Calculated properties

crystal & symmetry & method & remark & magnetic moment [μB/atom] \\
\hline
Mo2Re & P-3m1, no. 164 & r2SCAN & - & 0.00 \\
MnRuSn & Cmcm, no. 63 & r2SCAN & - & 0.00 \\
Rb3As4OCl6F7 & P1 & HSE06 & - & 0.00 \\
TiMo3N4 & P-6m2, no. 187 & r2SCAN & - & 0.00 \\
Ti3Nb9AlSb3 & R3, no. 146 & r2SCAN+rVV10 & - & 0.00 \\
ordered K0.25Na0.75BaMgGaSe4 & C2, no. 5 & r2SCAN & - & 0.00 \\
SiB4Se4 & I-4 & HSEsol & - & 0.00 \\
ZnGa2SiSb4 & I-4 & r2SCAN+rVV10 & - & 0.00 \\
Ag2NiMnO4 & P2/m, no. 10 & r2SCAN+U & - & 0.00 \\
Cr2AlB2 & Cmmm & r2SCAN & - & 0.00 \\
NaMg2Bi2 & C2/m, no. 12 & r2SCAN+rVV10 & - & 0.00 \\
LiAl3 & R-3m, no. 166 & r2SCAN & - & 0.00 \\
CaCdO2 & R-3m, no. 166 & r2SCAN & - & 0.00 \\
scheelite-type NaSmW2O8 & I-4, no. 82 & r2SCAN+rVV10 & 4f moments left out & 0.00 \\
Ti3NbC2N2 & P4/mmm, no. 123 & r2SCAN & - & 0.00 \\
Ge3TeSe2 & Pnma & r2SCAN+rVV10 & - & 0.00 \\
LaBi2O3Cl3 & P4/nmm, no. 129 & HSE06 & - & 0.00 \\
HfTaCP & P6_3mc, no. 186 & r2SCAN & - & 0.00 \\
ordered MgHfTe2I0.5Br1.5 & P-3m1, no. 164 & r2SCAN+rVV10 & - & 0.00 \\
BiScTeO6 & P-31c, no. 163 & r2SCAN & - & 0.00 \\
RbY2BiAl2Ti2O12 & Cm, no. 8 & r2SCAN & - & 0.00 \\
Tb2MgNi6Al9 & P6/mmm, no. 191 & r2SCAN & 4f moments left out & 0.00 \\
Ag2InBS4 & I-4, no. 82 & r2SCAN & - & 0.00 \\
Pb5BiTe6 & P-3m1, no. 164 & vdW-DF-cx & - & 0.00 \\